Calculations on the gas-phase ion-pair formation e⁻ + AlMe(O2CH) → AlMe⁺ + O2CH⁻ + e⁻ with ωB97M-V//ωB97X-D3(BJ) (remark: not checked against measurements) yield a thermochemical threshold energy at 0 K of 8.33 eV.